At the HSE06 level, an As substitutional on S (As_S) (next to 3 Cd and 1 Mg) in MgCdSSe [P3m1] (substituted fraction x = 1/8) (remark: doubtful) shows a net spin magnetisation per cell of 1 μ_B. At the optPBE-vdW level, a P substitutional on O (P_O) (next to 1 Ni and 2 W) in wolframite-type nickel tungstate (substituted fraction x = 1/16) (remark: not the ground state) shows a net spin magnetisation per cell of 6.92 μ_B and a largest on-site spin moment of 1.428 μ_B. At the PBEsol level, a Sb substitutional on Te (Sb_Te) (next to 1 Ga and 2 In) in a sheet of In2Ga4Te3S3 (with 16.7% antimony) (remark: doubtful) shows a net spin magnetisation per cell of 0.284 μ_B and a largest on-site spin moment of 0.033 μ_B. At the PBEsol level, a Si substitutional on P (Si_P) in low-temperature monoclinic bismuth phosphate (with 25% silicon) (remark: doubtful: the moment doesn't fit the electron count, so bands are partly filled on this k-mesh) shows a net spin magnetisation per cell of 0.852 μ_B and a largest on-site spin moment of 0.144 μ_B. At the MS1 level, a Be substitutional on In (Be_In) in corundum-type indium oxide [R-3c] (substituted fraction x = 1/12) shows a net spin magnetisation per cell of 1 μ_B and a largest on-site spin moment of 0.264 μ_B. According to optB88-vdW, an Au substitutional on Mg (Au_Mg) in rock-salt magnesium oxide (substituted fraction x = 1/16) has a net spin magnetisation per cell of 1 μ_B and a largest on-site spin moment of 0.473 μ_B. According to HSE06, a Ru substitutional on Cu (Ru_Cu) in copper molybdate-III [P-1] (substituted fraction x = 1/4) (remark: not the ground state) has a net spin magnetisation per cell of 3 μ_B and a largest on-site spin moment of 0.701 μ_B. According to r²SCAN, a Cd substitutional on In (Cd_In) in In2AsBi [I-42d] (substituted fraction x = 1/16) (remark: doubtful: the moment doesn't fit the electron count, so bands are partly filled on this k-mesh) has a net spin magnetisation per cell of 0.503 μ_B and a largest on-site spin moment of 0.051 μ_B. At the r²SCAN+D3(BJ)-ATM level, Sb substituting for Sn in CdZnSnSe4 [I-4] (1 in 5) shows a net spin magnetisation per cell of 0.994 μ_B and a largest on-site spin moment of 0.140 μ_B. At the AM05 level, Pb substituting for Sc in YScIn2N4 [P2/m] (1 in 4) (remark: doubtful) shows a net spin magnetisation per cell of 0.357 μ_B and a largest on-site spin moment of 0.062 μ_B. According to mBEEF, an In substitutional on Ta (In_Ta) (3-fold site) in Ba5Ta4O15 [P-3m1] (substituted fraction x = 1/4) has a net spin magnetisation per cell of 2.002 μ_B and a largest on-site spin moment of 0.581 μ_B. According to PBEsol, a Cr substitutional on S (Cr_S) in orthorhombic indium monosulfide [Pnnm] (substituted fraction x = 1/16) has a net spin magnetisation per cell of 4 μ_B and a largest on-site spin moment of 3.402 μ_B. According to r²SCAN+D3(BJ)-ATM, Sb substituting for S in CsAuS [Cmcm] (1 in 8) has a net spin magnetisation per cell of 1 μ_B and a largest on-site spin moment of 0.294 μ_B. At the PBEsol level, a Mn substitutional on Rh (Mn_Rh) in IrRh2Pt [P4/mmm] (substituted fraction x = 1/16) (remark: doubtful) shows a net spin magnetisation per cell of 1.854 μ_B. At the PBEsol level, Hf substituting for Ga in chalcopyrite CuGaTe2 [I-42d] (1 in 8) shows a net spin magnetisation per cell of 0.926 μ_B and a largest on-site spin moment of 0.368 μ_B. At the r²SCAN+D3(BJ) level, a neutral vacancy on the Ti sublattice (V_Ti) in ZrTiSnS6 [P3m1] (cell size N_atoms = 36) (remark: doubtful: the moment doesn't fit the electron count, so bands are partly filled on this k-mesh) shows a net spin magnetisation per cell of 0.667 μ_B and a largest on-site spin moment of 0.125 μ_B. At the r²SCAN level, a neutral Cl interstitial in MgMnBi2S4Cl2 [C2/m] (30-atom cell) (remark: not the ground state) shows a net spin magnetisation per cell of 14 μ_B and a largest on-site spin moment of 4.428 μ_B. According to r²SCAN+D3(BJ)-ATM, a Sb substitutional on Te (Sb_Te) in ZnGaAlSe3Te [P1] (substituted fraction x = 1/5) has a net spin magnetisation per cell of 1 μ_B and a largest on-site spin moment of 0.341 μ_B. At the DD-PBE0 level, an As substitutional on S (As_S) (site 1 of 5) in Cd5ZnS5Se [Cm] (with 6.67% arsenic) shows a net spin magnetisation per cell of 1 μ_B and a largest on-site spin moment of 0.257 μ_B. At the PBEsol level, an Au substitutional on Ti (Au_Ti) in geikielite (magnesium titanate) (substituted fraction x = 1/14) shows a net spin magnetisation per cell of 1 μ_B and a largest on-site spin moment of 0.386 μ_B. According to r²SCAN, a neutral vacancy on the In sublattice (V_In) (next to 2 As, 1 P and 1 Sb) in In5P3AsSb [Cm] (cell size N_atoms = 30) has a net spin magnetisation per cell of 1 μ_B and a largest on-site spin moment of 0.172 μ_B. At the r²SCAN level, a Zn substitutional on Bi (Zn_Bi) in pyroxene-type BiGaO3 (substituted fraction x = 1/8) (remark: doubtful: the moment doesn't fit the electron count, so bands are partly filled on this k-mesh) shows a net spin magnetisation per cell of 0.856 μ_B and a largest on-site spin moment of 0.121 μ_B. According to r²SCAN, a neutral vacancy on the Sc sublattice (V_Sc) (site 3 of 4) in Sc4HfTiO10 [Cm] (cell size N_atoms = 48) has a net spin magnetisation per cell of 3 μ_B and a largest on-site spin moment of 0.756 μ_B. According to r²SCAN+rVV10, a N substitutional on S (N_S) (site 4 of 4) in Y2MnS4 [Cmc21] (substituted fraction x = 1/16) (remark: not the ground state) has a net spin magnetisation per cell of 19 μ_B and a largest on-site spin moment of 4.391 μ_B. According to PBEsol+D3(BJ), a neutral vacancy on the N sublattice (V_N) (site 4 of 4) in SrMg3SnN4 [Cm] (cell size N_atoms = 27) (remark: doubtful: the run may have ended in a false, metastable or unconverged electronic or spin state) has a net spin magnetisation per cell of 0.000 μ_B and a largest on-site spin moment of 0.000 μ_B. According to r²SCAN+rVV10, a Bi substitutional on Te (Bi_Te) (next to 1 Ag and 2 In) in AgIn4AlTe8 [P-42m] (substituted fraction x = 1/16) (remark: doubtful) has a net spin magnetisation per cell of 0.333 μ_B and a largest on-site spin moment of 0.145 μ_B. According to PBEsol, P substituting for Se in Al2TeSe4 [I4/m] (1 in 16) (remark: doubtful) has a net spin magnetisation per cell of 0.117 μ_B and a largest on-site spin moment of 0.040 μ_B. At the WC level, neutral N on the Cl site (N_Cl) in H6CoN2Cl2 [Imma] (cell size N_atoms = 44) shows a net spin magnetisation per cell of 4 μ_B and a largest on-site spin moment of 0.943 μ_B. According to r²SCAN, neutral interstitial Cu (Cu_i) in In6ReO12 [R-3] (cell size N_atoms = 38) has a net spin magnetisation per cell of 2.995 μ_B. At the r²SCAN+D3(BJ)-ATM level, a Ta substitutional on Zr (Ta_Zr) in ZrSnPtS6 [P3m1] (substituted fraction x = 1/4) (remark: doubtful) shows a net spin magnetisation per cell of 0.124 μ_B and a largest on-site spin moment of 0.039 μ_B. At the PBEsol+SOC level, N substituting for O (4-fold site) in GdO2 [C2/m] (1 in 16) (remark: doubtful) shows a net spin magnetisation per cell of 54.64 μ_B, a largest on-site spin moment of 6.734 μ_B and a largest magnitude of the atomic orbital moment μL of 0.016 μ_B. At the HSE06 level, a neutral vacancy on the As sublattice (V_As) (site 2 of 6) in InGaAl4As6 [Cm] (cell size N_atoms = 36) (remark: doubtful) shows a net spin magnetisation per cell of 0.250 μ_B and a largest on-site spin moment of 0.035 μ_B.